DFT results

Task: estimate the r2SCAN+rVV10 result for the band of the C-H stretch of CH3 bonded to O (the highest in wavenumber of 3 such; one mode per cell) at the reacting site before the step OMe* + H* → MeOH (earlier: MeOH dissociates at a bond to H) on bare Ir(111) (1.0 nm² cell).
Answer: mean length of the stretching bonds 1.097 Å and Cartesian force constant between the bond's two atoms (along the bond) 28.6 eV/Å²

Task: estimate the rev-vdW-DF2 result for a single Ni adatom on fully H-passivated 4H-SiC(0001), one H on every outermost Si atom (including reactions with the surface) (remark: the same calculation in r2SCAN+rVV10 missed its lab check; it reacts with the surface, and a lower structure may well be missing; the program warned about an electronic state).
Answer: binding energy against the free atom (positive if bound) 3.03 eV

Task: estimate the r2SCAN+rVV10 result for a free-standing (101) slab of polar orthorhombic (Pca21) HfO2 with 8 cation layers (top and bottom surfaces each losing 3 O per 36 Å² cell and gaining 2 F per O lost, polar direction c) (remark: not checked against measurements; it may have no barrier to the lower form; only metastable).
Answer: polar displacement in the film's middle as a share of the bulk's (along the bulk's direction) 63 % and polar displacement of the cations relative to the anions in the film's middle (toward the positive face) 0.097 Å

Q: What does DFT (r2SCAN) give for a complex of the H interstitial and a Hf substitutional on Al in wurtzite aluminum nitride (charge 0, Cs symmetry, local vibrational mode: the highest of 3, mainly a stretch of Hf-H)?
A: The isotope shift of the harmonic wavenumber (D in place of the defect's H) is -542.2 cm-1 and the harmonic H/D wavenumber ratio (D in place of the defect's H) is 1.403.

Task: estimate the PBEsol on HSE06 geometries result for a vanadium substitutional on Al in corundum (alumina) (charge -1, spin 3/2, about C3 symmetry, nucleus: Al with 6 O at 1.80 to 2.00 Å, 3.23 Å from the atom with the most spin, mean of 3 alike) (remark: the isotropic part lacks core polarization).
Answer: isotropic ²⁷Al hyperfine coupling a 4.97 MHz and axial ²⁷Al hyperfine coupling b (A∥ = a + 2b) 0.59 MHz

Q: What does LAK on r2SCAN geometries give for a Zn atom (neighbours O at 1.95, 1.99, 2.01 and 2.02 Å; nearest metal Zn at 2.94 Å; 2.43 Å from the defect) at interstitial H (charge +1; as a hydroxyl; nearest metals Ga at 2.4 Å, Zn at 2.4 Å, Ga at 2.6 Å, Ga at 3.1 Å and Ga at 3.3 Å) in non-crystalline Ga-Zn oxide of metal composition Ga:Zn = 2:1 (remark: such values missed their lab check; a learned potential made the glass)?
A: The quadrupole coupling C_Q of ⁶⁷Zn is 35.5 MHz and the field-gradient asymmetry η is 0.27.

Q: What does B3LYP-D4/C-PCM give for the first reaction intermediate as water cleaves the Si-N bond of SiF3-NHSi(OH)3 (a Si₃N₄ cluster model) in aqueous solution (3 further explicit waters, in pure water, associative path; at this point: adduct)?
A: The Si-N distance (bond to the leaving group) is 1.719 Å, the Si-O distance (new bond) is 1.730 Å and the angle between the new bond and the bond to the leaving group is 123 degrees.

Q: What does PBEsol on HSE06 geometries give for a complex of a Mg substitutional on Zr and a C substitutional on O in monoclinic zirconia [P21/c, monoclinic] (charge 0, spin 1, on the O site with 3 Zr at a mean 2.09 Å, about C1 symmetry, nucleus: Zr with 6 O at 2.04 to 2.32 Å and 1 C at 2.52 Å, 2.52 Å from the atom with the most spin) (remark: the isotropic part is numerically unsure by about 3 MHz; the isotropic part lacks core polarization)?
A: The isotropic ⁹¹Zr hyperfine coupling a is -28.3 MHz.